DFT results

wurtzite Al$_{0.67}$Sc$_{0.33}$N with substitutional Ti (8.33% of cations) and substitutional C (8.33% of anions), zero pressure, single Al$_{28}$Sc$_{16}$Ti$_4$C$_4$N$_{44}$ SQS realization, uniform (no nucleation or domain walls) switching through the layered hexagonal structure by r2SCAN+rVV10 (remark: this method missed its lab check; real films switch at far lower fields) => E$_c$,int from the path's maximum slope, forward direction 9.7 MV/cm, E$_c$,int from the path's maximum slope, backward direction 6.9 MV/cm
Ga and Lu co-doped wurtzite AlN (16.7% and 16.7% of cation sites, respectively), zero pressure, single Al$_{32}$Ga$_8$Lu$_8$N$_{48}$ SQS realization, uniform (no nucleation or domain walls) switching through the layered hexagonal structure by DFT-r2SCAN (remark: the same calculation in r2SCAN+rVV10 missed its lab check; real films switch at far lower fields) => E$_c$,int from the path's maximum slope, forward direction 28.6 MV/cm, E$_c$,int from the path's maximum slope, backward direction 29.0 MV/cm
ZrO$_2$:(Sr,Ta) in the polar Pca2₁ phase, on 3.12% and 6.25% of cation sites respectively, 0 GPa, one Zr$_{29}$Ta$_2$SrO$_{64}$ quasirandom supercell, spatially uniform +P to −P switching, tetragonal pathway by DFT-r2SCAN (remark: the same calculation in r2SCAN+rVV10 missed its lab check; real films switch at far lower fields) => E$_c$,int from the path's maximum slope, forward direction 11.1 MV/cm, E$_c$,int from the path's maximum slope, backward direction 9.7 MV/cm
HfO$_2$:(Al,Mo) in the polar Pca2₁ phase, on 12.5% and 6.25% of cation sites respectively, 0 GPa, one Hf$_{26}$Al$_4$Mo$_2$O$_{64}$ quasirandom supercell, spatially uniform +P to −P switching, tetragonal pathway by DFT-PBEsol (remark: the same calculation in r2SCAN+rVV10 missed its lab check; the tetragonal structure is distorted; real films switch at far lower fields) => E$_c$,int from the path's maximum slope, forward direction 10.5 MV/cm, E$_c$,int from the path's maximum slope, backward direction 16.5 MV/cm
HfO$_2$:(Sc,V) in the polar Pca2₁ phase, on 9.38% and 9.38% of cation sites respectively, 0 GPa, one Hf$_{26}$Sc$_3$V$_3$O$_{64}$ quasirandom supercell, spatially uniform +P to −P switching, tetragonal pathway by DFT (LDA) (remark: the same calculation in r2SCAN+rVV10 missed its lab check; the tetragonal structure is distorted; real films switch at far lower fields) => E$_c$,int from the path's maximum slope, forward direction 25.5 MV/cm, E$_c$,int from the path's maximum slope, backward direction 27.0 MV/cm
Pca2₁ HfO$_2$ with 6.25% In on cation sites, compensated by vacancies on 1.56% of O sites, (111) thin film, in-plane biaxial strain 0%, one Hf$_{30}$In$_2$O$_{63}$ quasirandom supercell, homogeneous ferroelectric switching along the Pbcm path in which O²⁻ penetrates the cation planes by DFT (LDA) (remark: the same calculation in r2SCAN+rVV10 missed its lab check; real films switch at far lower fields) => E$_c$,int from the path's maximum slope, forward direction 20.7 MV/cm, E$_c$,int from the path's maximum slope, backward direction 19.8 MV/cm
orthorhombic HfO$_2$ (Pca21, No. 29) with 6.25% of its cations replaced by Y, one (001) cation plane being filled before the adjacent one is started, and 1.56% of its O sites left vacant to balance the charge, free of stress, Hf$_{30}$Y$_2$O$_{63}$ per cell, coherent 180° polarization switching through the tetragonal (t) phase by DFT (LDA) (remark: the same calculation in r2SCAN+rVV10 missed its lab check; real films switch at far lower fields) => E$_c$,int from the path's maximum slope, forward direction 13.8 MV/cm, E$_c$,int from the path's maximum slope, backward direction 13.3 MV/cm
Pca2₁ Hf$_{0.5}$Zr$_{0.5}$O$_2$ with 3.12% Ba on cation sites, compensated by vacancies on 1.56% of O sites, (001) thin film, in-plane biaxial strain +2%, one Zr$_{16}$Hf$_{15}$BaO$_{63}$ quasirandom supercell, homogeneous ferroelectric switching along the Pbcm path in which O²⁻ penetrates the cation planes by r2SCAN+rVV10 (remark: this method missed its lab check; real films switch at far lower fields) => E$_c$,int from the path's maximum slope, forward direction 15.6 MV/cm, E$_c$,int from the path's maximum slope, backward direction 15.5 MV/cm
polar orthorhombic (Pca21) HfO2 with Ti on 6.25% of the cation sites, (001) film at 0% biaxial strain, one quasi-random Hf30Ti2O64 cell, uniform polarization reversal with oxygen crossing the cation planes, through Pbcm by DFT (LDA) (remark: the same calculation in r2SCAN+rVV10 missed its lab check; real films switch at far lower fields) => E$_c$,int from the path's maximum slope, forward direction 18.3 MV/cm, E$_c$,int from the path's maximum slope, backward direction 18.3 MV/cm
Pca2₁ HfO$_2$ with 12.5% Sc on cation sites, compensated by vacancies on 3.12% of O sites, (111) film, +2% biaxial strain, Hf$_{28}$Sc$_4$O$_{62}$ SQS cell, homogeneous polarization switching via the tetragonal phase by DFT (LDA) (remark: the same calculation in r2SCAN+rVV10 missed its lab check; the tetragonal structure is distorted; real films switch at far lower fields) => E$_c$,int from the path's maximum slope, forward direction 13.8 MV/cm, E$_c$,int from the path's maximum slope, backward direction 18.0 MV/cm
Pca2₁ HfO$_2$ with 6.25% Sc on cation sites, compensated by vacancies on 1.56% of O sites, (111) film, 0% biaxial strain, Hf$_{30}$Sc$_2$O$_{63}$ SQS cell, homogeneous polarization switching with polar and spacer layers interchanged by DFT (LDA) (remark: the same calculation in r2SCAN+rVV10 missed its lab check; real films switch at far lower fields) => E$_c$,int from the path's maximum slope, forward direction 15.7 MV/cm, E$_c$,int from the path's maximum slope, backward direction 14.3 MV/cm
Ca and Sn co-doped wurtzite AlN (8.33% and 8.33% of cation sites, respectively), zero pressure, single Al$_{40}$Ca$_4$Sn$_4$N$_{48}$ SQS realization, uniform (no nucleation or domain walls) switching through the layered hexagonal structure by r2SCAN+rVV10 (remark: this method missed its lab check; real films switch at far lower fields) => E$_c$,int from the path's maximum slope, forward direction 28.9 MV/cm, E$_c$,int from the path's maximum slope, backward direction 27.9 MV/cm